First-principles data

| formula | symmetry | case | functional | remark | E_form [eV/atom] | experiment |
|---|---|---|---|---|---|---|
| wurtzite HgS | P63mc | starting from the wurtzite structure | r2SCAN+D3(BJ) | - | -0.2 | HgS (phase not stated): formation enthalpy = -58.16 kJ/mol (298 K) |
| GaBNSb | R3m | - | PET-OMat-S (machine-learned potential) | doubtful: it includes the strain energy of another functional's geometry | 0.1 | - |
| ZrSiO4 | P2 | - | DFT (PBE) | - | -3.0 | ZrSiO4 (zircon, I41/amd): formation enthalpy = -2033.4 kJ/mol (298 K) |
| In4P2AsSb | P-42m | - | DFT (PBE) | - | -0.2 | - |
| Bi4PO4I | C2/m | - | r2SCAN+rVV10 | doubtful: it includes the strain energy of another functional's geometry | -1.0 | - |
| AlTaO4 | Cmc21 | - | MACE-MPA-0+D3(BJ) (machine-learned potential) | - | -2.9 | - |
| CaCdGe | P-62m | - | DFT-LDA | - | -0.6 | - |
| cubic CsPbF3 | - | - | DFT-LDA | doubtful: it includes the strain energy of another functional's geometry | -2.6 | - |
| As8Te9 | R-3m | - | MACE-MPA-0 (machine-learned potential) | doubtful: it includes the strain energy of another functional's geometry | 0.0 | - |
| Sb3Ga3P2As4 | Cm | - | DFT (PBEsol) | - | -0.1 | - |
| Ag2CaNI | P4/mmm | - | DFT (PBE) | - | -0.2 | - |
| NbMoN2 | P-3m1 | - | DFT (PBEsol) | doubtful: it includes the strain energy of another functional's geometry | -0.9 | - |